ScGaAlN<sub>3</sub> [Imm2], (001) plane strained biaxially by -2% by MACE-MPA-0 (machine-learned potential) → elastic strain energy 12.09 meV per atom, avg. in-plane stress (+ = tension) -9.911 GPa
Ga<sub>2</sub>AlPAs<sub>2</sub> [P3m1], (0001) plane strained biaxially by +1.5% by GFN1-xTB (tight binding) → elastic strain energy 4.064 meV per atom, avg. in-plane stress (+ = tension) 1.884 GPa
Sn<sub>3</sub>Pb<sub>3</sub>Si<sub>2</sub> [P3m1], (0001) plane strained biaxially by +0.5% by PET-OMat-S (machine-learned potential) → elastic strain energy 0.327 meV per atom, avg. in-plane stress (+ = tension) 0.305 GPa
B8 aluminum arsenide, uniaxial strain ε = +2% along [0001] by r2SCAN (remark: doubtful) → elastic strain energy 2.528 meV per atom
beta-beryllia, uniaxial strain ε = +3% along [100] by r2SCAN → elastic strain energy 5.700 meV per atom, uniaxial stress σ (positive in tension) 8.667 GPa
3R-molybdenum ditelluride, (0001) plane strained biaxially by +3% by r2SCAN+rVV10 → elastic strain energy 20.26 meV per atom, avg. in-plane stress (+ = tension) 4.124 GPa
CrIr<sub>3</sub> [Pm-3m], +1.5% biaxial strain parallel to (110), zero out-of-plane strain by PET-OMat-S (machine-learned potential) → elastic strain energy 14.42 meV per atom, avg. in-plane stress (+ = tension) 10.65 GPa
SnSi<sub>6</sub>C [P-42m], (001) plane strained biaxially by +2.4% by BLYP → elastic strain energy 10.27 meV per atom, avg. in-plane stress (+ = tension) 3.439 GPa